Simulation summary

crystal	space group	case	method	result	measured
nickel monosilicide	No. 59	-	PBE	density of states within about 0.2 eV of the Fermi level 0.291 states/eV per atom; mean Fermi velocity 5.740 10⁵ m/s; shear modulus (Hill average) 65.41 GPa; Young's modulus (Hill average) 174.0 GPa; energy relative to the P213 structure -52.28 meV/atom; Poisson's ratio (Hill average) 0.330	NiSi (Pnma): Young's modulus 132 GPa (average in polycrystalline thin film)
VTi3B4	No. 6	(001) plane strained biaxially by +1%	r2SCAN	density of states within about 0.2 eV of the Fermi level 0.469 states/eV per atom	-
VTi2ZrN4	P2/m	+2% biaxial strain in the (010) plane	WC	density of states within about 0.2 eV of the Fermi level 0.439 states/eV per atom; spin polarisation near the Fermi level -2.35 %; largest spin moment on one atom 0.860 μB	-
WPtSe4	No. 10	-	r2SCAN+rVV10	density of states within about 0.2 eV of the Fermi level 0.508 states/eV per atom	-